Calculated properties

1. initially clean, unterminated 4H-SiC(11-20) after adsorbing 14.9 nm⁻² of S, surface area of 1.07 nm² per cell: r2SCAN+rVV10 (remark: a rebuilt layer, which a real surface needn't reach; from a provisional projection) ⟨ICOHP⟩ of intact Si–C back bonds, before modification, surface Si sites taking up 1 added S -7.42 eV, post-modification mean ICOHP of surviving back bonds to C at surface Si bonded to 1 added S -7.17 eV
2. amorphous gallium zinc oxide with an atomic Ga:Zn ratio of 1:5, O atom (bonded to 4 Zn; 3.01 Å from the defect) at an O vacancy holding one H (charge +1; as H on metal; the missing O was bonded to 4 Zn; nearest metals Zn at 1.8 Å, Zn at 1.9 Å, Zn at 2.6 Å, Zn at 2.7 Å and Zn at 3.1 Å): LAK on r2SCAN geometries (remark: such values missed their lab check; a learned potential made the glass) C_Q (e²qQ/h) of ¹⁷O -1.77 MHz
3. the aqueous cleavage of the Si-N bond of Si(NH2)F2-N(SiH3)2 (a cluster model of silicon nitride) by water (helped by NH3), 3 further explicit waters, etchant at 1 mol/L, associative path: ωB97M-V/SMD//B3LYP-D4 (remark: this method missed its lab check; the change with temperature is unreliable; ωB97M-V's Si-N barriers are far below those from measured etch rates) Gibbs free energy barrier at 80 °C (largest rise from the reactants or any preceding minimum) 44.6 kJ mol⁻¹, log10(k_Eyring/s⁻¹) per bond at 80 °C with 1 mol/L etchant 6.3
4. reduction half-reaction [WO2Cl(OH)(H2O)2] + H⁺ + e⁻ ⇌ [WOCl(OH)2(H2O)2] in aqueous solution: ωB97M-V/SMD//B3LYP-D4 with 12 explicit outer waters (remark: the method's mean absolute error on like measurements is 0.19 V) E⁰ vs. standard hydrogen electrode -0.18 V
5. amorphous In-Zn oxide (In:Zn = 2:1), O atom (neighbours Zn at 1.92 Å (which has 4 O), Zn at 2.02 Å (4 O), Zn at 2.05 Å (3 O), In at 2.23 Å (5 O); 2.67 Å from the defect) at interstitial H (charge -1; as H on metal; nearest metals Zn at 1.7 Å, In at 2.1 Å, In at 3.0 Å, Zn at 3.3 Å and In at 3.9 Å): LAK ΔSCF on r2SCAN geometries (remark: not checked against measurements; a learned potential made the glass; usually not the lowest form at this charge; without the cell's charged background, about 0.2 eV higher per unit of positive charge) oxygen 1s core-level binding energy minus its mean value in the film without defects -0.45 eV
6. aminated (001) surface of monoclinic HfO2 with 3.8 bridging NH2 and 3.8 bridging OH groups per nm², F atom (bonded to N of the surface) of reacted F2 (split into F (on N) and F (on Hf)), adsorption density 0.95 nm⁻²: r2SCAN ΔSCF on r2SCAN+rVV10 geometries (remark: not checked against measurements; the surface is metastable, as it has a lower form; other products may be lower; less sure, as electrons probably drifted into a level that the hole pulls down) ΔBE(F 1s) vs. F bonded to F in F2(g) -5.32 eV, final-state contribution to the F 1s core-level shift relative to F bonded to F in gas-phase F2 -3.09 eV
7. gas-phase ligand exchange SiH2I2 + SiH2I2 → SiHI3 + SiH3I: r2SCAN-D4//ωB97X-D3(BJ) (remark: not checked against measurements) enthalpy of the singlet transition state relative to the separated reactants at 298 K 154.9 kJ mol⁻¹
8. W(110) (clean surface), ordered monolayer of the alcohol C10H5F17O (R-OH → RO* + ½ H2, R = 1H,1H,2H,2H-perfluorodecyl): rev-vdW-DF2 (remark: not checked against measurements; a small difference, which magnifies errors) energy change per molecule added on taking the packing density from 2.36 to 2.83 per nm² (negative if energy is released) -2.3 eV, energy change per molecule added on taking the packing density from 2.83 to 3.54 per nm² (negative if energy is released) -1.8 eV
9. the reaction AlCl3* → AlCl2* + Cl* on Al/Co-terminated CoAl(110) precovered with 3.3 CH2CHCH2 per nm², 0.91 nm² cell: RPBE//rev-vdW-DF2 (remark: the barrier may be too high, as the path starts above the reactants' lowest state; the saddle has no imaginary mode on a rigid slab; the layer rearranges into a higher form than its reference, and a lower one may exist; the clean surface's value is doubtful) TS energy shift, covered minus clean surface, gas-referenced 0.53 eV
10. transition state of the gas-phase protolysis Ru(CH3)Cp(CO)2 + HI → Ru(CH3)I(CO)2 + CpH, singlet PES: ωB97X-D3(BJ) Ru-C distance (breaking bond) 2.26 Å, order of the breaking ruthenium-carbon bond from Mayer analysis 1.74, H-I distance (breaking bond) 2.22 Å, order of the breaking hydrogen-iodine bond from Mayer analysis 0.38, r(Ru–I) for the bond being formed 3.73 Å, MBO of the forming Ru–I bond 0.14
11. cluster of 2 Sn atoms on a MoTe2 monolayer, most stable structure located, not reacted with the substrate: rev-vdW-DF2 (remark: the same calculation in r2SCAN+rVV10 missed its lab check) Eb/n relative to isolated adatoms (positive = attractive) 0.86 eV, E_(N−1) + E1 − EN (adsorbed clusters and isolated adatom) 1.73 eV
12. Al(C2H5)2(N(CH3)2) adsorbed on Al-terminated D0₂₃-ZrAl3(110): RPBE//rev-vdW-DF2 (remark: the same calculation in rev-vdW-DF2 missed its lab check; some starts fell apart, so it may be short-lived) chemisorption or physisorption energy (negative if bound) -0.62 eV, E_form using solid Al and CH4, NH3 and H2 gases as references 4.71 eV
13. gas-phase silylation reaction WBr5 + SiHCl3 → W(SiCl3)Br4 + HBr: ωB97X-D3(BJ) distance between the newly bonded W and Si atoms in the first product 2.54 Å, W–Si Mayer bond order in the first product (new bond) 0.87, partial atomic charge (Hirshfeld) on W in product 1 0.31 e, newly formed H–Br bond distance in product 2 1.42 Å, Mayer bond order of the second product's new hydrogen–bromine bond 0.99
14. bare β-Si3N4(10-10), surface Si atom (bonded to 3 N, and to O of the adsorbate; 0.3 Å above the adsorbate-free surface's top heavy atom) beside intact adsorbed EtOH, coverage 0.76 per nm²: r2SCAN+rVV10 (remark: a bond of the surface opens) minimum Si–N bond length 1.66 Å, largest bonded Si–N distance 1.68 Å, Si(surface)-O(adsorbate) bond distance 1.80 Å
15. reaction Al(N(CH3)2)3* → Al(N(CH3)2)2* + N(CH3)2* on Al-terminated RuAl(100) precovered with 14.9 Al per nm², in-plane cell area 1.61 nm²: harmonic transition-state theory on rev-vdW-DF2 (remark: this method missed its lab check on clean surfaces' barriers; the surface itself rearranges; the layer is metastable; may be too fast, as any rise to the separated fragments isn't counted) log10 kf(200 °C) in s⁻¹ 4.4, log10 kf(300 °C) in s⁻¹ 6.0, log10 kf(400 °C) in s⁻¹ 7.1
16. bare Rh(111), surface Rh atom (bonded to 9 Rh, and to Br of the adsorbate; 0.1 Å above the adsorbate-free surface's top heavy atom; one of 3 alike) beside intact adsorbed SiBr4, coverage 1.01 per nm²: r2SCAN+rVV10 (remark: at best metastable, as a reacted form is lower) shortest Rh-Rh bond distance 2.67 Å, maximum Rh–Rh bond length 2.73 Å, Rh(surface)-Br(adsorbate) bond distance 2.64 Å